Calculated properties

| crystal | symmetry | method | computed band gap [eV] |
|---|---|---|---|
| Hg7As6O18 | R32 | HSE06 | 0.82 |